Simulation summary

When the (11-20) surface of Ta2MoCrN4 (space group P-6m2) (5.7 Å film) is calculated with r2SCAN+rVV10, the density of states within about 0.2 eV of the Fermi level is 0.340 states/eV per atom and the spin polarisation near the Fermi level is 22.08 %.